First-principles data

## silicon carbide (SiC) (P6<sub>3</sub>mc), inversion domain boundary of the type IDB* on (10-10), periodic images 30 Å apart
HSE06 on r2SCAN geometries results
remark: not checked against measurements
calculated band gap without the fault: 3.160 eV

## gallium phosphide (GaP) (F-43m), intrinsic stacking fault on (111), ε<sub>⊥</sub> = +3% (tension positive), energies as enthalpies at the resulting constant normal stress, period 45 Å
r2SCAN results
remark: not checked against measurements
calculated band gap without the fault: 1.768 eV

## ZnTe (F-43m), intrinsic stacking fault on (111), under 3% tensile strain along the plane's normal, counting the work against that constant stress, repeated every 51 Å
HSE06 on r2SCAN geometries results
remark: not checked against measurements
calculated band gap without the fault: 2.009 eV

## CdS (P63mc), I2 stacking fault on (0001), under 2% compressive biaxial strain in the plane, repeated every 48 Å
r2SCAN results
remark: not checked against measurements
calculated band gap without the fault: 1.595 eV